DFT results

Compound  System  Theory  Remark  Result
Si  Pt-Te pair (Pt_Si–Te_Si), μ_tot(q = +1) = 1 μB, μ_tot(q = 0) = 0 μB  DD-r²SCAN  the spin is unsure  total mass-weighted distortion ΔQ (+1/0) 2.84 amu^½ Å; largest atom displacement on changing charge state, +1/0 0.14 Å
adsorbate-free MgO(100)  band of the umbrella of CH3 bonded to Si (2 modes per cell) at the reacting site after the step SiMe3(NMe2) → SiMe3* + NMe2*, simulation cell of 1.4 nm²  rev-vdW-DF2  such values missed their lab check in r2SCAN+rVV10; the product may have lower forms  harmonic vibrational frequency (intensity-weighted average) 1242 cm^-1